DFT results

r2SCAN+rVV10 predicts that the reaction P (adatom) + Sb (top layer) → P (top layer) + Sb (adatom) (incorporation of an adatom) on bare GaSb(110) surface (1.58 nm² cell) has a Bader charge of the P adatom of -0.70 e. r2SCAN predicts that P_i in luzonite Ga0.75Al0.25As (an ordered alloy) has a phosphorus Bader net charge at a total defect charge of +1 of -0.48 e and a phosphorus Bader net charge at a total defect charge of -1 of -1.06 e.